According to r2SCAN+rVV10, K₂LiGaSb₂ [Ibam, #72] has a field gradient Vzz (Sb) of -22.5 ×10²¹ V/m², a field gradient's asymmetry (Sb) of 0.15, a quadrupole coupling size (Sb) of 296 MHz and a highest NQR line (Sb) of 88.4 MHz.
According to r²SCAN, RbK₂GdV₂O₈ [P3̄m1, #164] has an electrons per atom (filled shells, Gd 4f) of 7.1, a band centre from the valence band top (filled shells, Gd 4f) of -1.82 eV, an electrons per atom (filled shells, V 3d) of 3.0, a band centre from the valence band top (filled shells, V 3d) of -2.72 eV, an electrons per atom (filled shells, O 2p) of 4.9 and a band centre from the valence band top (filled shells, O 2p) of -1.63 eV.
At the r2SCAN+rVV10 level, SrGe₃Se₄ [Pm, #6] shows a hole mass (along a) of 0.32 m_e, a hole mass (along b) of 0.65 m_e and a hole mass (along c) of 1.5 m_e.
According to r²SCAN, MnNi4Pt [F-43m] has a unscreened plasma energy of free electrons of 4.79 eV, a plasmonic quality −ε1/ε2 at 633 nm of 0.18, a sunlight absorbed by an opaque piece of 35 %, a daylight through a 10 nm film of 21 % and a mean interband ε2 from 800 to 2500 nm of 42.
At the r²SCAN level, TbZn₁₂ [I4/mmm, #139] shows a states at the Fermi level per eV per atom of its element (Tb 5d) of 0.52 and a states at the Fermi level per eV per atom of its element (Zn 3d) of 0.005.
At the r²SCAN level, MgAuZn₁₁ [C2/m, #12] shows a plasma frequency of 6.40 eV, a rms Fermi velocity of 9.29 ×10⁵ m/s, a resistivity times mean free path of 12.1 ×10⁻¹⁶ Ω m², a lowest plasma frequency of 5.91 eV, a highest plasma frequency of 6.91 eV and a resistivity times mean free path along best axis of 11.0 ×10⁻¹⁶ Ω m².
According to r²SCAN, TiWMoMn [F-43m] has an energy of formation of -0.05 eV per atom.
According to HSE06, FrAlO₂ [Fd3̄m, #227] has a calculated least direct gap of 5.64 eV, a calculated band gap with spin-orbit coupling of 5.64 eV and a calculated least direct gap with spin-orbit coupling of 5.64 eV.
According to r²SCAN, HfNbGaC [P3̄m1, #164] has a nearest neighbours (Nb–C) of 2.20 Å, a nearest neighbours (Hf–C) of 2.25 Å and a nearest neighbours (Nb–Ga) of 2.85 Å.
At the r²SCAN level, Sr₂Pd₂Pt [Immm, #71] shows an energy of formation of -0.72 eV per atom.
At the r²SCAN level, Mg5ZnGa [P4/mmm] shows a shear modulus of 21.7 GPa, a Young's modulus of 55.8 GPa, a Poisson ratio of 0.29, a density of 2.90 g/cm³, a hydrostatic bulk modulus of 44.0 GPa and a universal anisotropy index of 0.46.
According to r²SCAN, Ti2CoIr2CuGa2 [P-4m2] has a field gradient Vzz (Ga) of -0.65 ×10²¹ V/m², a field gradient's asymmetry (Ga) of 0.80, a quadrupole coupling size (Ga) of 2.70 MHz and a highest NQR line (Ga) of 1.48 MHz.